Calculated properties

We ran HSE06 on the (0 0 1) facet of tetragonal palladium telluride Pd₂Te in I4/mmm (12.3 Å film) and found that its DOS near EF (about ±0.2 eV) is 0.427 states/eV per atom.
When the neutral point defect Ga_Sc in hexagonal Mg-Sc-Ga compound MgScGa in P6₃/mmc (36-atom cell) is calculated with BEEF-vdW, the DOS near EF (about ±0.4 eV) is 0.414 states/eV per atom.
When the point defect Fe_Ni in rhombohedral La-Ni-Ga compound LaNi₂Ga in R3̄m (1 in 16) is calculated with PBEsol, the substitution energy E_sub is 0.91 eV.
We ran r2SCAN on the (100) surface of ZrIn3 in I4/mmm (6.3 Å film) and found that its average nearest-neighbor distance is 3.017 angstrom, its separation of the film's two opposite outermost atomic planes is 4.386 angstrom and its smallest interatomic separation is 2.929 angstrom.
We ran HSE06 on the (1 0 0) facet of tetragonal Mg-Pd-Au compound MgPdAu₆ in I4/mmm (10.0 Å film) and found that its theoretical Eg is 0.00 eV.
When the neutral point defect Sb_In in hexagonal indium gold antimonide InAu₂Sb in P6̄m2 (32-atom cell) is calculated with r2SCAN, the DOS near EF (about ±0.4 eV) is 0.385 states/eV per atom.
When monoclinic Zn₄Cd₂S₃Se₃ in Cm is calculated with PBEsol, the theoretical Eg is 1.04 eV.
We ran PET-OMAD-S (machine-learned potential) on orthorhombic Hf-Zr-Rh compound HfZr₂Rh₃ in Immm and found that its lowest zone-center optical phonon frequency (negative if imaginary) is 90.99 cm^-1.
When the (10-11) surface of Mn3Sn2 in R-3m (8.9 Å film) is calculated with PBEsol (remark: not the ground state; doubtful: the cells may be in different spin or electronic states, so their differences needn't come from the stated change), the specific surface energy is 1.26 J/m2.
When the (1 0 0) facet of tetragonal Y₃CBi in P4/mbm (10.3 Å film) is calculated with vdW-DF-C09, the WF is 1.95 eV.
We ran r2SCAN on the (1 1 0) facet of vanadium dioxide(R) (6.4 Å film) and found that its DOS near EF (about ±0.2 eV) is 0.158 states/eV per atom, its spin polarization near the Fermi level is 100 % and its largest local magnetic moment (spin contribution) is 0.905 μ_B.
We ran PET-OMAD-S (machine-learned potential) on YScAlIn3Te6 in C2 and found that its volume is 29.6 Å³/atom.
We ran r²SCAN+SOC on the point defect Pt_Cu in orthorhombic Pd-Cu-In compound Pd₅CuIn₂ in Pbam (1 in 4) and found that its DOS near EF (about ±0.4 eV) is 0.487 states/eV per atom.
We ran r2SCAN on monoclinic Li-Mg-Ni-Ag compound Li₂Mg₄Ni₂Ag in Cm and found that its theoretical Eg is 0.00 eV.
We ran r2SCAN on Co substituting for Cu (5-fold site) in CaCu2As2 in Cmme (1 in 12) and found that its substitution energy E_sub is -0.10 eV.
We ran r2SCAN on tetragonal Pt-Al-Sn compound Pt₉AlSn₂ in P4/mmm and found that its DOS near EF (about ±0.4 eV) is 0.395 states/eV per atom.